Computed values

formula, case, theory, remark, result
bond scission of adsorbed CH2CH(CH2)O that gives CH2CH(CH)O* and H* on iridium (100), -, optB88-vdW//rev-vdW-DF2, the same calculation in rev-vdW-DF2 missed its lab check, activation barrier from the adsorbed reactant 0.69 eV
In-Ga-O in the amorphous phase (In:Ga at. ratio 2:1), "In atom (with a share of the trapped electrons; neighbours O at 2.18, 2.22, 2.37, 2.38 and 2.52 Å; nearest metal Ga at 2.72 Å; 3.42 Å from the defect) at an O vacancy holding one H (charge -1; as H on metal; the missing O was bonded to 2 In and 1 Ga; nearest metals Ga at 1.9 Å, In at 2.1 Å, In at 2.3 Å, In at 3.2 Å and Ga at 3.3 Å)", DFT-r2SCAN, "a learned potential made the glass; metals trap two of the electrons, and in HSE06 such forms are almost never as stable as charge +1", gain of s electrons in the atom's sphere (relative to the same atom without the defect) 0.13